DFT results

Q: What does r²SCAN give for Y2NiRh3Ga4 (space group P-4m2, No. 115)?
A: The field gradient Vzz (Y) is 3.64 ×10²¹ V/m², the field gradient's asymmetry (Y) is 0.18, the field gradient Vzz (Ni) is 0.82 ×10²¹ V/m², the field gradient's asymmetry (Ni) is 0.00, the quadrupole coupling size (Ni) is 3.22 MHz and the highest NQR line (Ni) is 1.61 MHz.

Q: What does r²SCAN give for Cu2InF8 (space group C2/m, No. 12)?
A: The states at the Fermi level is 0.092 per eV per atom.

Task: estimate the r²SCAN+rVV10 shifted to the HSE06 gap result for Cs2KSb2Cl9 (space group P-3m1, No. 164).
Answer: refractive index at 589 nm (across c) 2.13 and refractive index at 589 nm (along c) 2.12

Q: What does r²SCAN give for LaRuPF (space group P4/nmm, No. 129)?
A: The log moment slope with log volume is 2.04 and the hydrostatic bulk modulus is 128 GPa.

Q: What does r²SCAN give for Dy5Ge3C (space group P63/mcm)?
A: The wavelength (dip in reflectance) is 660 nm and the reflectance (dip in reflectance) is 40 %.

Task: estimate the r²SCAN result for Ti4SnGeC2 (space group P-6m2).
Answer: states at Fermi level with spin-orbit coupling 0.40 per eV per atom

Q: What does r²SCAN give for Ge5Si11 (space group P1, No. 1)?
A: The volume is 20.9 Å³ per atom.

Task: estimate the r²SCAN result for Ca3Ni4Ge2 (space group C2/m, No. 12).
Answer: unscreened plasma energy of free electrons 3.79 eV, least unscreened plasma energy over polarisations 1.48 eV, lowest plasmon 12.79 eV, plasmonic quality −ε1/ε2 at 633 nm 0.15, sunlight absorbed by an opaque piece 43 % and daylight through a 10 nm film 36 %

Q: What does r²SCAN+rVV10 give for C6H16Cl6HfN2S2 (space group P2_1/c, No. 14)?
A: The hole mass (at 7° from c) is 5.1 m_e, the hole mass (along b) is 17 m_e and the hole mass (at 7° from the normal to the bc plane) is 20 m_e.

Task: estimate the r²SCAN+rVV10 shifted to the HSE06 gap result for BiHgSbS4 (space group C2/m, No. 12).
Answer: refractive index at long wavelengths 3.16, electronic permittivity 9.99, refractive index at 589 nm 3.68, birefringence at long wavelengths 0.217, birefringence at 589 nm 0.337 and onset of direct absorption at 1 per μm 2.25 eV

Task: estimate the r²SCAN+rVV10 result for RbSbTe2 (space group R-3m, No. 166).
Answer: volume 36.8 Å³ per atom

Task: estimate the r²SCAN result for Cu2Mo3Se4 (space group P-1).
Answer: interband ε2 (3 eV) 16 and interband ε2 (5 eV) 10